Simulation summary

A Ga atom (with a share of the trapped electrons; neighbours O at 1.89 and 1.95 Å; H at 1.62 Å; nearest metal In at 2.61 Å; 1.59 Å from the defect) at an O vacancy holding one H (charge -1; as H on metal; the missing O was bonded to 1 In, 1 Ga and 1 Zn; nearest metals In at 1.5 Å, Ga at 1.6 Å, Ga at 2.6 Å, Ga at 3.5 Å and Ga at 3.6 Å) in InGaZnO4 in the amorphous state was studied in LAK on r²SCAN geometries (remark: such values missed their lab check; a learned potential made the glass; the structure isn't a minimum in HSE06; metals trap two of the electrons, and in HSE06 such forms are almost never as stable as charge +1), where its ⁷¹Ga NMR quadrupolar coupling parameter C_Q equals -24.7 MHz and its η_Q equals 0.77.
Within DFT-r2SCAN, a Ga atom (with a share of the trapped electrons; neighbours O at 1.85, 1.89 and 1.92 Å; nearest metal Ga at 2.51 Å; 1.54 Å from the defect) at an O vacancy (charge 0; the missing O was bonded to 1 In and 2 Ga; nearest metals Ga at 1.5 Å, Ga at 1.6 Å, In at 2.7 Å, Zn at 3.3 Å and In at 3.5 Å) in a-InGaZnO (In:Ga:Zn = 1:3:2) (remark: such values missed their lab check; a learned potential made the glass) is found to have a ⁷¹Ga NMR quadrupolar coupling parameter C_Q of 23.0 MHz and a η_Q of 0.76.
A Ga atom (bonded to 4 O; 1.90 Å from the defect) at an O vacancy (charge 0; the missing O was bonded to 1 In and 2 Ga; nearest metals Ga at 1.6 Å, Ga at 1.9 Å, In at 2.0 Å, Ga at 3.2 Å and In at 3.2 Å) in amorphous In-Ga oxide (In:Ga = 3:1) was studied in DFT-r2SCAN (remark: such values missed their lab check; a learned potential made the glass), where its ⁷¹Ga NMR quadrupolar coupling parameter C_Q equals -28.1 MHz and its η_Q equals 0.66.
Within HSE06 on r²SCAN geometries, a Ga atom (bonded to 4 O; 2.43 Å from the defect) at interstitial H (charge +1; as a hydroxyl; nearest metals Ga at 2.4 Å, Ga at 2.6 Å, Zn at 2.6 Å, Zn at 2.6 Å and Zn at 2.6 Å) in a-Ga-Zn-O (cation ratio Ga:Zn = 1:1) (remark: such values missed their lab check; a learned potential made the glass; includes a lasting rearrangement of the glass) is found to have a ⁷¹Ga NMR quadrupolar coupling parameter C_Q of -15.2 MHz.
A Ga atom (with a share of the trapped electrons; neighbours O at 1.89, 1.91 and 2.02 Å; nearest metal Ga at 2.43 Å; 3.52 Å from the defect) at interstitial H (charge -1; as a hydroxyl; nearest metals Ga at 2.5 Å, In at 2.6 Å, Ga at 2.7 Å, Ga at 3.0 Å and Ga at 3.1 Å) in amorphous In-Ga oxide (In:Ga = 1:5) was studied in DFT-r2SCAN (remark: such values missed their lab check; a learned potential made the glass; metals trap two of the electrons, and in HSE06 such forms are almost never as stable as charge +1), where its ⁷¹Ga NMR quadrupolar coupling parameter C_Q equals -32.6 MHz and its η_Q equals 0.45.
Within HSE06 on r²SCAN geometries, a Ga atom (bonded to 4 O at 1.83 to 1.87 Å) (the 2nd highest in coupling of 3 such) in Ga2O3 in the amorphous state (pristine structure from quench run 1) (remark: such values missed their lab check; a learned potential made the glass) is found to have a ⁷¹Ga NMR quadrupolar coupling parameter C_Q of -14.4 MHz.
A Ga atom (bonded to 4 O at 1.82 to 1.86 Å) in a-InGaZnO (In:Ga:Zn = 1:1:4) (pristine structure from quench run 1) was studied in DFT-r2SCAN (remark: such values missed their lab check; a learned potential made the glass), where its ⁷¹Ga NMR quadrupolar coupling parameter C_Q equals -12.0 MHz and its η_Q equals 0.33.
A Ga atom (bonded to 5 O; 3.23 Å from the defect) at an O vacancy holding one H (charge -1; as H on metal; the missing O was bonded to 2 In and 2 Zn; nearest metals Ga at 1.6 Å, In at 1.6 Å, Zn at 2.1 Å, Ga at 3.2 Å and Zn at 3.4 Å) in a-InGaZnO (In:Ga:Zn = 3:1:1) was studied in DFT-r2SCAN (remark: such values missed their lab check; a learned potential made the glass; it may ionize in a larger cell; metals trap two of the electrons, and in HSE06 such forms are almost never as stable as charge +1), where its ⁷¹Ga NMR quadrupolar coupling parameter C_Q equals -15.7 MHz and its η_Q equals 0.68.